First-principles data

HSE06 hybrid DFT gives rhombohedral FrUF6 in R-3, No. 148 a theoretical minimum direct energy gap of 4.34 eV. HSE06 hybrid DFT gives monoclinic Ba2N2Te in C2/m, No. 12 a theoretical minimum direct energy gap of 1.48 eV and a theoretical band gap with SOC of 1.25 eV. HSE06 hybrid DFT predicts that monoclinic MgVP2O7 in C2, No. 5 has a theoretical minimum direct energy gap of 4.24 eV. HSE06 hybrid DFT gives monoclinic Li2SO4·H2O in P2_1, No. 4 a theoretical minimum direct energy gap of 7.70 eV and a theoretical band gap with SOC of 7.70 eV. HSE06 hybrid DFT gives CoNb2O6 in P42/mnm a theoretical minimum direct energy gap of 3.17 eV. r²SCAN+rVV10 predicts that rhombohedral LaI2F in R3m, No. 160 has a theoretical minimum direct energy gap of 3.00 eV and a theoretical band gap with SOC of 2.67 eV. r2SCAN meta-GGA gives trigonal GdHoCu2O4 in P-3m1, No. 164 (remark: 4f levels left out) a theoretical minimum direct energy gap of 3.01 eV. HSE06 hybrid DFT predicts that monoclinic BaHfWN4 in P2_1/m, No. 11 has a theoretical minimum direct energy gap of 3.05 eV, a theoretical band gap with SOC of 3.04 eV and a theoretical smallest direct gap including spin–orbit coupling (SOC) of 3.05 eV. GW (G0W0 from r²SCAN) predicts that Ca2NH in Fd-3m has a theoretical minimum direct energy gap of 2.91 eV, a VBM quasiparticle weight Z of 0.73 and a QP renormalization factor Z_CBM of 0.80. HSE06 hybrid DFT predicts that monoclinic Y2MnNpO8 in C2/m, No. 12 has a theoretical minimum direct energy gap of 2.41 eV and a theoretical band gap with SOC of 2.35 eV. HSE06 hybrid DFT gives triclinic C8H10N4O4 in P-1, No. 2 a theoretical minimum direct energy gap of 3.74 eV and a theoretical band gap with SOC of 3.74 eV. HSE06 hybrid DFT predicts that trigonal CaPtIrO6 in P-31c, No. 163 has a theoretical minimum direct energy gap of 1.64 eV.